Calculations on Ga2SbBi (P-4m2) (lattice fixed to that of In2SbBi) with EV93 yield a density of states within about 0.2 eV of the Fermi level of 0.072 states/eV per atom.
Calculations on calcium copper boride (CaCu3B) (P-6m2) with PBEsol yield a density of states within about 0.2 eV of the Fermi level of 0.435 states/eV per atom, a shear modulus (Hill average) of 33.50 GPa, a Young's modulus (Hill average) of 89.84 GPa, an elastic constant C11 of 172.8 GPa, an elastic constant C12 of 82.93 GPa and an elastic constant C13 of 67.61 GPa.